Simulation summary

1. Au2PdLa3Mg3 (space group P31m, trigonal): rSCAN density of states within about 0.4 eV of the Fermi energy 0.822 states/eV per atom
2. Zr4ScSe8 (space group R-3m, rhombohedral), Zr_Se^0 defect (4-fold site), 26 atoms/cell: r2SCAN+D3(BJ) density of states within about 0.4 eV of the Fermi energy 0.460 states/eV per atom
3. Ag6Sr2Ba (space group P6/mmm, hexagonal): r2SCAN+SOC density of states within about 0.4 eV of the Fermi energy 0.392 states/eV per atom
4. Rh5V (space group Amm2, orthorhombic): r2SCAN+rVV10 density of states within about 0.4 eV of the Fermi energy 1.083 states/eV per atom